When the gas-phase reaction TaCl4(OtBu) → TaCl4(OH) + Me2C=CH2 is calculated with ωB97M(2)//PBE0-D3(BJ) (remark: not checked against measurements), the reaction enthalpy at 298 K is 104.6 kJ/mol.